Calculated properties

When KNaGa2O4 (P2221) is calculated with HSE06, the net magnetization is 0.00 Bohr magnetons per atom.

When YBO3 (R-3c) is calculated with HSE06, the calculated E_gap is 7.08 eV.

When HfTaMn2Co4Sb4 (I-4) is calculated with r2SCAN, the volume is 17.4 Å^3/atom.

When Mg₃In₂AlP₃Se₂S (Pmc2₁) is calculated with r2SCAN+rVV10, the mass density is 3.50 g/cm³, the energy relative to competing phases is 47 meV per atom and the E_coh is 3.77 eV atom⁻¹.

We ran PBEsol on Be₂BPN₄ (I4̄) and found that its mass density is 3.34 g/cm³ and its energy relative to competing phases is 5 meV per atom.

When Ca3LaAsSe3 (I-43m) is calculated with r2SCAN+rVV10, the incompressibility is 57 GPa.

When Na5Sr5Sm6SbS15 (I-4m2) is calculated with r2SCAN+rVV10, the mass density is 4.28 g/cm³ and the energy relative to competing phases is 57 meV per atom.

We ran r2SCAN on CsC₉ (P6₃/mmc) and found that its formation enthalpy is -0.06 eV atom⁻¹.

When LaTiClF₆ (P2₁/m) is calculated with r2SCAN, the energy gain on self-trapping of an excess electron is 1.32 eV, the separation between the self-trapped electron level and the bottom of the conduction band is 2.68 eV and the electron self-trapping energy at a metal or metalloid site is 1.32 eV.

When Sc(SH)S (P3m1) is calculated with derived from HSE06, and from the study of doping limits (r2SCAN+rVV10, against HSE06's band edges), the energy span from the hole-doping limit to the electron-doping limit is 0.71 eV.

When BeZnGe₂As₄ (210) (Pc) is calculated with r2SCAN, the surface energy σ is 0.69 J/m^2.

We ran r2SCAN on Ti4N5 (P-1) and found that its formation enthalpy is -1.73 eV atom⁻¹.